- Cs<sub>2</sub>RbCoF<sub>6</sub> in Immm, No. 71: r2SCAN+U shifted to the HSE06 gap onset of direct absorption at 10 per μm 5.32 eV, direct absorption at 589 nm 0.00 per μm, efficiency of an ideal solar cell 0.5 μm thick by direct absorption 0.0 %
- CsMnGaF<sub>6</sub> in Imma, No. 74: r2SCAN+U electrons per atom (filled shells, Cs 5p) 6.0, band centre from the valence band top (filled shells, Cs 5p) -7.44 eV, electrons per atom (filled shells, Mn 3d) 5.1, band centre from the valence band top (filled shells, Mn 3d) -1.72 eV, electrons per atom (filled shells, Ga 4s) 0.4, band centre from the valence band top (filled shells, Ga 4s) -8.24 eV
- UOI in C2/m, No. 12: r2SCAN+rVV10 sizes of spin moments (with spin-orbit coupling, U) 2.16 μB
- Ag<sub>7</sub>MgF<sub>12</sub> in R-3, No. 148: HSE06 calculated band gap 0.00 eV
- LaCuMgFeO<sub>6</sub> in Pc, No. 7: r2SCAN+U energy of formation -2.06 eV per atom
- Cs<sub>2</sub>SnS<sub>3</sub> in C2/m, No. 12: r2SCAN r2SCAN gap without the coupling 2.88 eV
- Sc<sub>2</sub>Pt<sub>4</sub>AlGe in Amm2, No. 38: r2SCAN absorption of a small sphere in water (400 to 700 nm) 12 μm²/μm³, absorption of a small sphere in water (700 to 1350 nm) 5.0 μm²/μm³
- ErZn2 in Imma: r2SCAN elastic constant (C11) 163 GPa, elastic constant (C12) 37.7 GPa, elastic constant (C13) 49.8 GPa, elastic constant (C22) 133 GPa, elastic constant (C23) 50.3 GPa, elastic constant (C33) 128 GPa
- RbFeO2 in Pbca: r2SCAN+U calculated least direct gap 3.66 eV
- SnGeO<sub>4</sub> in I4<sub>1</sub>md, No. 109: r2SCAN mean Bader charge (Sn) 2.64 e, mean Bader charge (Ge) 2.56 e, mean Bader charge (O) -1.30 e
- ReTc in P-6m2, No. 187: r2SCAN mean interband ε2 from 800 to 2500 nm 52
- Ba<sub>3</sub>Np<sub>2</sub>PuO<sub>9</sub> in C2/m, No. 12: r2SCAN shifted to the HSE06 gap onset of direct absorption at 1 per μm 3.28 eV, calculated onset above band gap 0.48 eV, onset of direct absorption at 10 per μm 3.32 eV, direct absorption at 589 nm 0.00 per μm, efficiency of an ideal solar cell 0.5 μm thick by direct absorption 2.3 %
- YRuB4 in Pbam: r2SCAN permittivity at 633 nm (ε1) 10, permittivity at 633 nm (ε2) 15
- C<sub>7</sub>H<sub>7</sub>N<sub>5</sub>O<sub>2</sub>S in P-1, No. 2: r2SCAN+rVV10 field gradient Vzz (S) 2.70 ×10²¹ V/m², field gradient's asymmetry (S) 0.36, quadrupole coupling size (S) 4.53 MHz, highest NQR line (S) 2.32 MHz
- Ti<sub>6</sub>CSe<sub>2</sub> in C2/m, No. 12: r2SCAN shear modulus 73.4 GPa, Young's modulus 189 GPa, Poisson ratio 0.29, density 5.69 g/cm³, hydrostatic bulk modulus 145 GPa, universal anisotropy index 0.77
- Mg<sub>3</sub>MnTe<sub>4</sub> in P-4m2, No. 115: r2SCAN+rVV10 elastic constant (C11) 60.1 GPa, elastic constant (C12) 23.9 GPa, elastic constant (C13) 34.4 GPa, elastic constant (C33) 49.9 GPa, elastic constant (C44) 18.1 GPa, elastic constant (C66) 7.7 GPa
- Sr<sub>2</sub>Ir<sub>12</sub>Si<sub>7</sub> in P-6, No. 174: r2SCAN nearest neighbours (Ir–Si) 2.28 Å, nearest neighbours (Sr–Si) 3.06 Å
- Rb<sub>2</sub>KTaSe<sub>4</sub> in I-42m, No. 121: r2SCAN+rVV10 energy above hull 37 meV/atom, cohesive energy 4.02 eV/atom, density 4.36 g/cm³, formation energy with spin-orbit coupling -1.299 eV/atom
- C<sub>2</sub>H<sub>3</sub>BF<sub>4</sub>LiN in P2<sub>1</sub>/c, No. 14: r2SCAN+rVV10 bulk modulus 13 GPa
- CsS<sub>3</sub> in P-1, No. 2: r2SCAN+rVV10 bulk modulus 16 GPa
- Ca<sub>3</sub>Fe<sub>2</sub>Re<sub>2</sub>O<sub>12</sub> in P1, No. 1: r2SCAN+U sizes of spin moments (with spin-orbit coupling, Fe) 3.52 μB
- V<sub>5</sub>W<sub>2</sub>Mo<sub>4</sub> in C2/m, No. 12: r2SCAN shear modulus 82.4 GPa, Young's modulus 222 GPa, Poisson ratio 0.35, density 10.4 g/cm³, hydrostatic bulk modulus 245 GPa, universal anisotropy index 0.65
- Li5AsS4Br2 in Amm2: r2SCAN energy above hull 24 meV/atom, cohesive energy 3.30 eV/atom, density 2.69 g/cm³
- RuIrTe<sub>4</sub> in P2/m, No. 10: r2SCAN shear modulus 56.0 GPa, Young's modulus 144 GPa, Poisson ratio 0.29, density 9.36 g/cm³, hydrostatic bulk modulus 113 GPa, universal anisotropy index 0.36